Simulation summary

Ag2PbSiO4 in I-4 (at 16 GPa) was studied in PET-MAD-S 1.6 (machine-learned potential), where its cell volume per atom equals 13 Å³ per atom.
Sr2PtAuGa12 in I4/mmm was studied in PET-OMAD-S (machine-learned potential), where its formation energy equals -0.4 eV atom⁻¹.
Within LDA (VWN), MoNi5 in P-62m is found to have a N(E) within ~0.2 eV of E$_{F}$ of 1.156 states/eV per atom.
Within OFR2, orthorhombic Ga$_{2}$Ni$_{2}$Sr in Fddd (remark: doubtful: it includes the strain energy of another functional's geometry) is found to have a formation energy of -0.4 eV atom⁻¹.
Cs4Li3AgTi2Te8 in C2 (-2% biaxial strain in the (001) plane) was studied in r²SCAN, where its maximum distance from Te to its first-shell neighbors equals 2.797 Å and its strain along the (001) plane normal equals 1.774 %.
Within PET-OMAD-S (machine-learned potential), cubic Zn$_{7}$W in Fm$\bar{3}$m is found to have a cell volume per atom of 14 Å³ per atom.
Ge6Si5C3 in Cm was studied in PBEsol, where its cell volume per atom equals 17 Å³ per atom.
1T-hafnium ditelluride was studied in r2SCAN+D3(BJ) (remark: without LO-TO splitting), where its ω$_{max}$(Γ) equals 182 1/cm.
Within LDA, trigonal nickel disulfide in P$\bar{3}$m1 (remark: doubtful: it relaxed to a cell whose proportions differ from the given one's by over 8%) is found to have an isotropic shear modulus μ (Hill approximation) of 45.18 GPa, a VRH Young's modulus of 116.5 GPa, an elastic stiffness coefficient c$_{11}$ of 227.7 GPa, an elastic stiffness coefficient c$_{12}$ of 80.68 GPa, an elastic stiffness coefficient c$_{13}$ of 45.66 GPa and an elastic stiffness coefficient c$_{33}$ of 104.7 GPa.
Within HSE06, D019 InNi$_{3}$ (4 GPa) is found to have a N(E) within ~0.2 eV of E$_{F}$ of 0.366 states/eV per atom, a degree of spin polarisation around E$_{F}$ of -30.35 % and a largest atomic spin magnetic moment of 0.650 Bohr magnetons.
ZnSnBi2 in P4/mmm was studied in PBEsol (remark: doubtful: it relaxed to a cell whose proportions differ from the given one's by over 8%), where its formation energy equals 0.1 eV atom⁻¹.
Within EAM (force field), tetragonal CuPt$_{4}$CoW$_{2}$ in P4/mmm is found to have an isotropic shear modulus μ (Hill approximation) of 54.50 GPa, a VRH Young's modulus of 151.6 GPa, an elastic stiffness coefficient c$_{11}$ of 252.1 GPa, an elastic stiffness coefficient c$_{12}$ of 218.1 GPa, an elastic stiffness coefficient c$_{13}$ of 212.7 GPa and an elastic stiffness coefficient c$_{33}$ of 298.6 GPa.
Within HSE12s, monoclinic manganese pyrovanadate in C2/c (remark: doubtful) is found to have an electron band mass of 2.61 m_e.
α-tetrafluoromethane was studied in HSE06+D3 (remark: doubtful: the cell may not be fully relaxed), where its ρ equals 2.179 g cm⁻³.
Within r²SCAN, tetragonal TiMgLi$_{2}$S$_{4}$ in I$\bar{4}$ is found to have a formation energy of -1.5 eV atom⁻¹.
Mg2ScNbO6 in Fm-3m was studied in LAK, where its electron band mass equals 0.32 m_e.